Formula & Symmetry & Functional & Result \\
\hline
Pt$_2$S$_2$Te$_4$Zr & P3m1 & optB88-vdW & average volume per atom 25.1 Å³ per atom \\
ZrRu$_2$Si$_2$ (zirconium ruthenium silicide) & I4/mmm & r²SCAN & crystal density 7.482 g/cm^3; average nearest-neighbour interatomic distance 2.492 Å; a 4.078 Å; c 9.328 Å; average distance from the Ru site to its 4 nearest neighbors 2.340 Å \\